DFT results

Calculations on Pb2ZrHfO6 (P4mm) with PBEsol yield an E_form of -2.61 eV atom⁻¹.

Calculations on PtCuAl3 (P3m1) with AM05 yield an E_form of -0.58 eV atom⁻¹.